First-principles data

amorphous InGaZnO4 with 6.9 OH per nm², surface Ga atom (bonded to 3 O, and to N of the adsorbate; 1.0 Å below the adsorbate-free surface's top heavy atom) beside reacted Zr(NMe2)4 (turned into C8H25N4Zr (with H from the slab, on Ga and O)), coverage 0.86 per nm² | HSE06 ΔSCF on r2SCAN+rVV10 geometries (remark: its lab check passed, but had no case like this; one small patch, and a learned potential made the glass; the surface is metastable, as it has a lower form; other products may be lower) | XPS chemical shift of Ga 2p3/2 from the substrate component: 0.21 eV